Calculated properties

r2SCAN+U+rVV10 run on TlFe₂AuBr₈ (P1̄) finished: nearest neighbours (Fe–Br) = 2.33 Å, nearest neighbours (Au–Br) = 2.43 Å, nearest neighbours (Tl–Br) = 3.25 Å
r2SCAN run on Zr₃Bi (I4̄) finished: nearest neighbours (Zr–Bi) = 2.96 Å
r2SCAN run on Sc₃Pd (Immm) finished: nearest neighbours (Sc–Pd) = 2.72 Å
r2SCAN run on CaCo₂Ga₃ (Cmcm) finished: nearest neighbours (Co–Ga) = 2.40 Å, nearest neighbours (Ca–Ga) = 3.15 Å
r2SCAN run on CdGaAlS₄ (I4̄) finished: nearest neighbours (Al–S) = 2.26 Å, nearest neighbours (Ga–S) = 2.28 Å, nearest neighbours (Cd–S) = 2.54 Å
r2SCAN run on Ta₄Pd₂N (Fd3̄m) finished: nearest neighbours (Ta–N) = 2.20 Å, nearest neighbours (Ta–Pd) = 2.58 Å
r2SCAN run on Cu₃Al₁₄Se₂₄ (Cm) finished: nearest neighbours (Cu–Se) = 2.32 Å, nearest neighbours (Al–Se) = 2.36 Å
r2SCAN run on YScAu₂ (P4/mmm) finished: nearest neighbours (Sc–Au) = 2.91 Å, nearest neighbours (Y–Au) = 3.13 Å
r2SCAN run on HfFe₄As₂ (P4₂/mnm) finished: nearest neighbours (Fe–As) = 2.38 Å, nearest neighbours (Hf–As) = 2.85 Å
r2SCAN+rVV10 run on TbDyCl₃ (C2/m) finished: nearest neighbours (Tb–Cl) = 2.70 Å, nearest neighbours (Dy–Cl) = 2.73 Å
r2SCAN run on CuAuGa₂S₄ (I4̄) finished: nearest neighbours (Ga–S) = 2.29 Å, nearest neighbours (Cu–S) = 2.31 Å, nearest neighbours (Au–S) = 2.49 Å
r2SCAN run on indium (P4₁32) finished: nearest neighbours (In–In) = 3.21 Å
r2SCAN+rVV10 run on C14H15NO2 (P-1) finished: nearest neighbours (C–H) = 1.08 Å, nearest neighbours (C–O) = 1.36 Å, nearest neighbours (C–N) = 1.37 Å, nearest neighbours (C–C) = 1.38 Å
r2SCAN run on Zr3Rh5 (Cmmm) finished: nearest neighbours (Zr–Rh) = 2.64 Å
r2SCAN+U run on NaMn2Sb3O6 (C2/m) finished: nearest neighbours (Sb–O) = 2.13 Å, nearest neighbours (Mn–O) = 2.15 Å, nearest neighbours (Na–O) = 2.42 Å
r2SCAN run on TaPtB (Cmcm) finished: nearest neighbours (B–B) = 1.80 Å, nearest neighbours (Pt–B) = 2.29 Å, nearest neighbours (Ta–B) = 2.42 Å
r2SCAN+rVV10 run on C10H8Cl2F4Hg2O2 (P-1) finished: nearest neighbours (H–C) = 1.09 Å, nearest neighbours (C–O) = 1.23 Å, nearest neighbours (C–F) = 1.33 Å, nearest neighbours (C–C) = 1.38 Å, nearest neighbours (Hg–C) = 2.06 Å, nearest neighbours (Hg–Cl) = 2.33 Å
r2SCAN+rVV10 run on Lu₆CoBr₁₀ (P1̄) finished: nearest neighbours (Lu–Co) = 2.44 Å, nearest neighbours (Lu–Br) = 2.73 Å
r2SCAN+rVV10 run on Hg₂GaCl (P2₁/m) finished: nearest neighbours (Ga–Cl) = 2.59 Å, nearest neighbours (Hg–Hg) = 2.99 Å
r2SCAN+rVV10 run on CsPbAsBr₆ (P312) finished: nearest neighbours (As–Br) = 2.66 Å, nearest neighbours (Pb–Br) = 3.02 Å, nearest neighbours (Cs–Br) = 3.55 Å
r2SCAN+U run on Tl₃WF₇ (R3m) finished: nearest neighbours (W–F) = 2.00 Å, nearest neighbours (Tl–F) = 2.67 Å
r2SCAN+U run on Ca2MnO3 (P-3m1) finished: nearest neighbours (Mn–O) = 2.28 Å, nearest neighbours (Ca–O) = 2.36 Å
r2SCAN+rVV10 run on GeSbSe (C2/m) finished: nearest neighbours (Ge–Se) = 2.39 Å, nearest neighbours (Ge–Sb) = 2.68 Å
r2SCAN run on LaRh₂Ge₂ (I4/mmm) finished: nearest neighbours (Rh–Ge) = 2.46 Å, nearest neighbours (La–Ge) = 3.26 Å
r2SCAN run on LaNi₆Sn₆ (Immm) finished: nearest neighbours (Ni–Sn) = 2.64 Å, nearest neighbours (Sn–Sn) = 2.77 Å, nearest neighbours (La–Sn) = 2.95 Å
r2SCAN run on Na₃BiSc₂Se₆ (C2/m) finished: nearest neighbours (Sc–Se) = 2.74 Å, nearest neighbours (Bi–Se) = 2.91 Å, nearest neighbours (Na–Se) = 2.91 Å
r2SCAN run on zirconium disulfide (C2/m) finished: nearest neighbours (Zr–S) = 2.54 Å
r2SCAN run on CaAgGe (Pnma) finished: nearest neighbours (Ag–Ge) = 2.61 Å, nearest neighbours (Ca–Ag) = 3.09 Å, nearest neighbours (Ca–Ge) = 3.09 Å
r2SCAN run on Fe₄Ni₃Pd (Pmma) finished: nearest neighbours (Fe–Fe) = 2.45 Å, nearest neighbours (Fe–Ni) = 2.52 Å, nearest neighbours (Ni–Pd) = 2.57 Å
r2SCAN+rVV10 run on Ba₂PdNpS₆ (C2/m) finished: nearest neighbours (Pd–S) = 2.40 Å, nearest neighbours (Np–S) = 2.59 Å, nearest neighbours (Ba–S) = 3.16 Å
r2SCAN run on Ba2Rh3Ge (R-3m) finished: nearest neighbours (Rh–Ge) = 2.67 Å, nearest neighbours (Ba–Rh) = 3.02 Å
r2SCAN run on Ag₂Nb₂(P₂O₇)₃ (P6₃/m) finished: nearest neighbours (P–O) = 1.47 Å, nearest neighbours (Nb–O) = 1.97 Å, nearest neighbours (Ag–O) = 2.42 Å